Computed values

hydroxylated α-cristobalite SiO2(101) with 4.9 single silanols per nm², reaction O-H* + YCp3 → O-Y(C5H5)2* + CpH (first ligand exchange), in-plane supercell area 1.63 nm² by r2SCAN+rVV10 => Bader charge of the reacting O atom at the transition state -1.52 e, Bader charge of the reacting H atom at the transition state 0.43 e, Bader charge of the reacting Y atom at the transition state 2.04 e